Computed values

| Crystal | Symmetry | System | Functional | Calculated electronic band gap [eV] |
|---|---|---|---|---|
| tetragonal Li2TaNbO6 | No. 107 | +1.5% biaxial strain in the (001) plane | HSE06@PBE | 3.79 |